First-principles data

Calculations on cleavage of the Si–C bond in SiF₃-CH₃, a molecular model of low-k organosilicate glass, by aqueous HF (microsolvated by 3 extra waters, 1 mol/L etchant, associative route) with PBE0-D3(BJ)/SMD//B3LYP-D4 (remark: this method missed its lab check) yield a Gibbs energy barrier at 25 °C (largest rise from the reactants or any minimum reached first) of 139.0 kJ/mol and a log10 of the Eyring rate per bond in s⁻¹ (25 °C, 1 mol/L of etchant) of -11.6.

With PBE0-D3(BJ)/SMD//B3LYP-D4, we obtain for the aqueous cleavage of the Si-O bond of Si(OH)-O at a corner of the cage Si4O6, whose other corners bear H (a cluster model of SiO2) by water (3 further explicit waters, in pure water, an alternative to the lowest path found, associative path) (remark: this method missed its lab check) a Gibbs energy barrier at 25 °C (largest rise from the reactants or any minimum reached first) of 63.7 kJ/mol.

With r2SCAN-D4/SMD//B3LYP-D4, we obtain for the aqueous oxidation of the Ge-Ge bond of Ge(GeH3)2(OH)-GeH3 (a cluster model of germanium) by peracetic acid (3 further explicit waters, etchant at 1 mol/L, one-step oxidation) (remark: this method missed its lab check; B3LYP-D4 and ωB97M-V disagree, so the saddle may be misplaced; ωB97M-V's barriers for Ge and SiGe are far above those from measured etch rates) a Gibbs energy barrier at 25 °C (largest rise from the reactants or any minimum reached first) of 73.9 kJ/mol and a log10 of the Eyring rate per bond in s⁻¹ (25 °C, 1 mol/L of etchant) of -0.1.

With LC-ωPBE-D3(BJ)/SMD//B3LYP-D4, we obtain for the oxidation of the Ge–H bond in the Ge cluster model GeH(GeH₃)F-H by peracetic acid in aqueous solution (3 extra explicit H2O, [etchant] = 1 M, one-step oxidation, not the lowest path found) (remark: this method missed its lab check; ωB97M-V's barriers for Ge and SiGe are far above those from measured etch rates) a Gibbs energy barrier at 25 °C (largest rise from the reactants or any minimum reached first) of 161.6 kJ/mol.

With r2SCAN-D4/SMD//B3LYP-D4, we obtain for the aqueous cleavage of the Si-N bond of Si(NHSiH3)F2-NHSiH3 (a cluster model of silicon nitride) by acid hydrolysis with H3O⁺ (3 further explicit waters, etchant at 1 mol/L, associative path) (remark: this method missed its lab check; ωB97M-V's Si-N barriers are far below those from measured etch rates) a Gibbs energy barrier at 25 °C (largest rise from the reactants or any minimum reached first) of 58.1 kJ/mol and a log10 of the Eyring rate per bond in s⁻¹ (25 °C, 1 mol/L of etchant) of 2.6.

With ωB97M-V/SMD//B3LYP-D4, we obtain for the breaking of the Mo-O bond in a cluster model of MoO₃, MoO₂(OH)-OMoO₂OH, by HF with H₃O⁺ participation in the aqueous phase (1 M pre-complexed etchant, +3 explicit H2O, new metal-ligand bond forms first) (remark: this method missed its lab check; rough, as its top isn't a saddle; B3LYP-D4 and ωB97M-V disagree, so the saddle may be misplaced; the metal has fewer neighbors than in many solids, so may react far more easily than its film; the metal may hold too few waters; ωB97M-V's barriers on metals are below measured ones; forms with a further bridge, which can be much lower, were left out) a Gibbs energy barrier at 25 °C (largest rise from the reactants or any minimum reached first) of 37.2 kJ/mol and a log10 of the Eyring rate per bond in s⁻¹ (25 °C, 1 mol/L of preassociated etchant) of 6.3.

With DLPNO-CCSD(T)/CBS//B3LYP-D4 plus ωB97M-V/SMD solvation, we obtain for F⁻ attack on Si(OH)F₂-H in water with cleavage of the Si–H bond (3 additional explicit water molecules, 1 M etchant, associative pathway, not the lowest path found) (remark: this method missed its lab check) a Gibbs energy barrier at 25 °C (largest rise from the reactants or any minimum reached first) of 110.9 kJ/mol.

Calculations on the aqueous cleavage of the Si-Si bond of SiH3-SiH3 (a cluster model of silicon) by water (helped by H3PO4) (microsolvated by 3 additional H2O, c(etchant) = 1 mol/L, direct path without an adduct) with ωB97M-V/SMD//B3LYP-D4 (remark: this method missed its lab check) yield a Gibbs energy barrier at 25 °C (largest rise from the reactants or any minimum reached first) of 143.2 kJ/mol, a log10 of the Eyring rate per bond in s⁻¹ (25 °C, 1 mol/L of etchant) of -12.3 and a log10 of the second-order Eyring rate constant per bond in L mol⁻¹ s⁻¹ (25 °C, dilute limit) of -12.3.

With r2SCAN-D4/SMD//B3LYP-D4, we obtain for the reaction of HF with SiF₃–OSi(OH)F₂ (model compound for SiO₂) that cleaves the Si–O linkage in aqueous solution (microsolvated by 3 extra waters, 1 mol/L etchant, associative route) (remark: this method missed its lab check) a Gibbs energy barrier at 25 °C (largest rise from the reactants or any minimum reached first) of 19.2 kJ/mol and a log10 of the Eyring rate per bond in s⁻¹ (25 °C, 1 mol/L of etchant) of 9.4.

With ωB97M-V/C-PCM//B3LYP-D4, we obtain for the reaction of HBr with Al(OH)₂(H₂O)–NHAl(OH)₂(H₂O) (model compound for AlN) that cleaves the Al–N linkage in aqueous solution (with 3 extra waters treated explicitly, 1 mol L⁻¹ preassembled etchant, direct pathway involving no adduct) (remark: this method missed its lab check; the metal has fewer neighbors than in many solids, so may react far more easily than its film; the metal may hold too few waters; ωB97M-V's barriers on metals are below measured ones; forms with a further bridge, which can be much lower, were left out) a Gibbs energy barrier at 25 °C (largest rise from the reactants or any minimum reached first) of 57.3 kJ/mol and a log10 of the Eyring rate per bond in s⁻¹ (25 °C, 1 mol/L of preassociated etchant) of 2.8.

With DLPNO-CCSD(T)/CBS//B3LYP-D4 plus ωB97M-V/SMD solvation, we obtain for the aqueous cleavage of the Si-Si bond of SiH2(OH)-SiH2PH2 (a cluster model of phosphorus-doped silicon) by water (model with 3 extra explicit waters, reacting directly in pure water without forming an adduct) (remark: this method missed its lab check) a Gibbs energy barrier at 25 °C (largest rise from the reactants or any minimum reached first) of 114.8 kJ/mol and a log10 of the Eyring rate per bond in s⁻¹ (25 °C, in pure water) of -7.3.

With ωB97M-V/C-PCM//B3LYP-D4, we obtain for the aqueous cleavage of the Si-N bond of Si(NH2)3-N(SiH3)2 (a cluster model of silicon nitride) by HF with HCl (3 further explicit waters, etchant at 1 mol/L, its parts already together, associative path) (remark: this method missed its lab check; probably overstates the barrier, as another protonated group would leave first; ωB97M-V's Si-N barriers are far below those from measured etch rates) a Gibbs energy barrier at 25 °C (largest rise from the reactants or any minimum reached first) of 91.3 kJ/mol and a log10 of the Eyring rate per bond in s⁻¹ (25 °C, 1 mol/L of preassociated etchant) of -3.2.

With LC-ωPBE-D3(BJ)/SMD//B3LYP-D4, we obtain for the aqueous cleavage of the W-O bond of WO2(OH)-OWO2OH (a cluster model of WO3) by HF with H3O⁺ (3 further explicit waters, etchant at 1 mol/L, its parts already together, a path on which the metal first binds the new group) (remark: this method missed its lab check; the metal has fewer neighbors than in many solids, so may react far more easily than its film; the metal may hold too few waters; ωB97M-V's barriers on metals are below measured ones; forms with a further bridge, which can be much lower, were left out) a Gibbs energy barrier at 25 °C (largest rise from the reactants or any minimum reached first) of 50.3 kJ/mol and a log10 of the Eyring rate per bond in s⁻¹ (25 °C, 1 mol/L of preassociated etchant) of 4.0.

Calculations on the aqueous cleavage of the Si-O bond of Si(OH)2(O⁻)-OSiH3 (a cluster model of SiO2 in an alkali) by HF2⁻ (microsolvated by 3 extra waters, 1 mol/L etchant, associative route) with ωB97M-V/C-PCM//B3LYP-D4 (remark: this method missed its lab check; continuum solvation is poor at so high a charge) yield a Gibbs energy barrier at 25 °C (largest rise from the reactants or any minimum reached first) of 57.6 kJ/mol and a log10 of the Eyring rate per bond in s⁻¹ (25 °C, 1 mol/L of etchant) of 2.7.

Calculations on the aqueous cleavage of the Si-O bond of Si(OH)2-O in the ring Si(OH)2O(SiH2O) (a cluster model of strained SiO2) by water (in pure water, 3 extra waters treated explicitly, associative pathway other than the most favorable one found) with ωB97M-V/C-PCM//B3LYP-D4 (remark: this method missed its lab check) yield a Gibbs energy barrier at 25 °C (largest rise from the reactants or any minimum reached first) of 43.2 kJ/mol.

Calculations on aqueous-phase scission of the niobium–oxygen bond in NbO(OH)₂-ONbO(OH)₂ (a molecular model for Nb₂O₅) by the HF₂⁻ ion (3 additional explicit water molecules, 1 M etchant, pathway in which the metal first binds the incoming group) with ωB97M-V/SMD//B3LYP-D4 (remark: this method missed its lab check; the metal has fewer neighbors than in many solids, so may react far more easily than its film; the metal may hold too few waters; ωB97M-V's barriers on metals are below measured ones; forms with a further bridge, which can be much lower, were left out) yield a Gibbs energy barrier at 25 °C (largest rise from the reactants or any minimum reached first) of 46.4 kJ/mol and a log10 of the Eyring rate per bond in s⁻¹ (25 °C, 1 mol/L of etchant) of 4.7.

With ωB97M-V/C-PCM//B3LYP-D4, we obtain for HO₂⁻-induced Si–O scission in Si(OSiH₃)F₂-OSiH₃ (a cluster mimicking SiO₂) in aqueous medium via a pathway that preserves the reagent's O–O bond (3 additional explicit water molecules, 1 M etchant, associative pathway, not the lowest path found) (remark: this method missed its lab check; rough, as a constrained structure stands in for a saddle) a Gibbs energy barrier at 25 °C (largest rise from the reactants or any minimum reached first) of 78.6 kJ/mol.

With ωB97M-V/SMD//B3LYP-D4, we obtain for GeH(GeH₃)₂-H oxidation at the Ge-H bond (Ge cluster model, oxidant: H₂O₂, solvent: water) (concerted oxidation with 6 additional explicit waters, etchant concentration 1 mol L⁻¹) (remark: this method missed its lab check; B3LYP-D4 and ωB97M-V disagree, so the saddle may be misplaced; probably too high, as this functional overestimates saddles with a long O-O bond; ωB97M-V's barriers for Ge and SiGe are far above those from measured etch rates) a Gibbs energy barrier at 25 °C (largest rise from the reactants or any minimum reached first) of 159.7 kJ/mol, a log10 of the Eyring rate per bond in s⁻¹ (25 °C, 1 mol/L of etchant) of -15.2 and a log10 of the second-order Eyring rate constant per bond in L mol⁻¹ s⁻¹ (25 °C, dilute limit) of -15.2.

Calculations on the aqueous cleavage of the Si-O bond of Si(OH)2-O in the ring Si(OH)2O(Si(OH)2O)2 (a cluster model of strained SiO2) by H3PO4 (microsolvated by 3 extra waters, 1 mol/L etchant, associative route) with r2SCAN-D4/SMD//B3LYP-D4 (remark: this method missed its lab check) yield a Gibbs energy barrier at 25 °C (largest rise from the reactants or any minimum reached first) of 72.1 kJ/mol and a log10 of the Eyring rate per bond in s⁻¹ (25 °C, 1 mol/L of etchant) of 0.2.

Calculations on the cleavage of the Si–H bond in SiH(SiH₃)₂-H (Si cluster model) by aqueous HF₂⁻ (microsolvated by 4 extra waters, 1 mol/L etchant, associative route) with ωB97M-V/SMD//B3LYP-D4 (remark: this method missed its lab check) yield a Gibbs energy barrier at 25 °C (largest rise from the reactants or any minimum reached first) of 79.1 kJ/mol, a log10 of the Eyring rate per bond in s⁻¹ (25 °C, 1 mol/L of etchant) of -1.1 and a log10 of the second-order Eyring rate constant per bond in L mol⁻¹ s⁻¹ (25 °C, dilute limit) of -1.1.

Calculations on the reaction of HCl with Zr(OH)₃–OZr(OH)₃ (model compound for ZrO₂) that cleaves the Zr–O linkage in aqueous solution (1 M pre-complexed etchant, +3 explicit H2O, new metal-ligand bond forms first) with ωB97M-V/C-PCM//B3LYP-D4 (remark: this method missed its lab check; the metal has fewer neighbors than in many solids, so may react far more easily than its film; the metal may hold too few waters; ωB97M-V's barriers on metals are below measured ones; forms with a further bridge, which can be much lower, were left out) yield a Gibbs energy barrier at 25 °C (largest rise from the reactants or any minimum reached first) of 60.3 kJ/mol and a log10 of the Eyring rate per bond in s⁻¹ (25 °C, 1 mol/L of preassociated etchant) of 2.2.

Calculations on aqueous-phase scission of the germanium–tin bond in GeF₃-SnH₃ (a molecular model for GeSn) by the OH⁻ ion (microsolvated by 3 extra waters, 1 mol/L etchant, associative route) with PBE0-D3(BJ)/SMD//B3LYP-D4 (remark: this method missed its lab check) yield a Gibbs energy barrier at 25 °C (largest rise from the reactants or any minimum reached first) of 100.3 kJ/mol and a log10 of the Eyring rate per bond in s⁻¹ (25 °C, 1 mol/L of etchant) of -4.8.

Calculations on the aqueous cleavage of the Si-O bond of Si(CH3)3-OCH2CH3 by water (3 further explicit waters, in pure water, direct path with no adduct) with LC-ωPBE-D3(BJ)/SMD//B3LYP-D4 (remark: this method missed its lab check) yield a Gibbs energy barrier at 25 °C (largest rise from the reactants or any minimum reached first) of 144.9 kJ/mol and a log10 of the Eyring rate per bond in s⁻¹ (25 °C, in pure water) of -12.6.

With r2SCAN-D4/SMD//B3LYP-D4, we obtain for Si–C bond cleavage in the SiC or SiCO cluster model Si(OH)₂F-CH₂SiH₃ by HF₂⁻ in aqueous solution (3 additional explicit water molecules, 1 M etchant, associative pathway, not the lowest path found) (remark: this method missed its lab check) a Gibbs energy barrier at 25 °C (largest rise from the reactants or any minimum reached first) of 123.7 kJ/mol.

With r2SCAN-D4/SMD//B3LYP-D4, we obtain for Ge–Ge scission by HCl in aqueous media (germanium modeled as the Ge(GeH₃)(OH)₂–GeH₃ cluster) (3 extra explicit H2O, preassociated etchant at 1 mol/L, alternative to the lowest path found, direct route, no adduct) (remark: this method missed its lab check; ωB97M-V's barriers for Ge and SiGe are far above those from measured etch rates) a Gibbs energy barrier at 25 °C (largest rise from the reactants or any minimum reached first) of 129.5 kJ/mol.

Calculations on the aqueous cleavage of the Si-O bond of Si(CH2CH2CF3)(OH)2-OSiH3 (a cluster model of a low-k film or a silane's monolayer) by F⁻ (microsolvated by 3 extra waters, 1 mol/L etchant, associative route) with ωB97M-V/C-PCM//B3LYP-D4 (remark: this method missed its lab check) yield a Gibbs energy barrier at 25 °C (largest rise from the reactants or any minimum reached first) of 59.6 kJ/mol and a log10 of the Eyring rate per bond in s⁻¹ (25 °C, 1 mol/L of etchant) of 2.3.

Calculations on aqueous W-O scission with Cl⁻ as the etching species (WO₂(OH)-OWO₂OH cluster for WO₃) (3 additional explicit waters, etchant concentration 1 mol L⁻¹, via initial coordination of the entering ligand to the metal, not the lowest route located) with PBE0-D3(BJ)/SMD//B3LYP-D4 (remark: this method missed its lab check; the metal has fewer neighbors than in many solids, so may react far more easily than its film; the metal may hold too few waters; ωB97M-V's barriers on metals are below measured ones; forms with a further bridge, which can be much lower, were left out) yield a Gibbs energy barrier at 25 °C (largest rise from the reactants or any minimum reached first) of 47.4 kJ/mol.

With ωB97M-V/C-PCM//B3LYP-D4, we obtain for Si–Si bond cleavage by water in the Si cluster model Si(OH)₃-SiH₃ in the aqueous phase (6 additional explicit water molecules, pure water, associative mechanism) (remark: this method missed its lab check) a Gibbs energy barrier at 25 °C (largest rise from the reactants or any minimum reached first) of 95.0 kJ/mol and a log10 of the Eyring rate per bond in s⁻¹ (25 °C, in pure water) of -3.8.

Calculations on the aqueous cleavage of the Si-Cl bond of Si(SiH3)3-Cl (a cluster model of silicon after a halogen's etch) by HO2⁻ (keeping its O-O bond) (microsolvated by 3 extra waters, 1 mol/L etchant, associative route) with r2SCAN-D4/SMD//B3LYP-D4 (remark: this method missed its lab check; rough, as its top isn't a saddle) yield a Gibbs energy barrier at 25 °C (largest rise from the reactants or any minimum reached first) of 36.0 kJ/mol and a log10 of the Eyring rate per bond in s⁻¹ (25 °C, 1 mol/L of etchant) of 6.5.

Calculations on F⁻-induced Ge-Ge bond breaking in GeH₂(OH)-GeH₃ (a germanium cluster model) in water (microsolvated by 3 extra waters, 1 mol/L etchant, associative route) with r2SCAN-D4/SMD//B3LYP-D4 (remark: this method missed its lab check; ωB97M-V's barriers for Ge and SiGe are far above those from measured etch rates) yield a Gibbs energy barrier at 25 °C (largest rise from the reactants or any minimum reached first) of 110.2 kJ/mol and a log10 of the Eyring rate per bond in s⁻¹ (25 °C, 1 mol/L of etchant) of -6.5.

Calculations on the aqueous cleavage of the Si-Si bond of SiH2(OH)-SiH2PH2 (a cluster model of phosphorus-doped silicon) by HF (microsolvated by 3 extra waters, 1 mol/L etchant, associative route) with r2SCAN-D4/SMD//B3LYP-D4 (remark: this method missed its lab check) yield a Gibbs energy barrier at 25 °C (largest rise from the reactants or any minimum reached first) of 83.4 kJ/mol and a log10 of the Eyring rate per bond in s⁻¹ (25 °C, 1 mol/L of etchant) of -1.8.

Calculations on aqueous-phase scission of the gallium–nitrogen bond in GaCl₂(H₂O)-NH₂ (a molecular model for GaN) by the OH⁻ ion (extra explicit H2O: 3, etchant: 1 mol/L, reaction type: hydrolysis) with ωB97M-V/C-PCM//B3LYP-D4 (remark: this method missed its lab check; the metal has fewer neighbors than in many solids, so may react far more easily than its film; the metal may hold too few waters; ωB97M-V's barriers on metals are below measured ones) yield a Gibbs energy barrier at 25 °C (largest rise from the reactants or any minimum reached first) of 26.5 kJ/mol and a log10 of the Eyring rate per bond in s⁻¹ (25 °C, 1 mol/L of etchant) of 8.2.